Calculated properties

* Mo2 Ta3 [R-3m]: r2SCAN meta-GGA N(E) within ~0.2 eV of EF 0.728 states/eV per atom
* Al3 Mo4 [I4/mmm]: PET-OMat-S (machine-learned potential) K0 172 GPa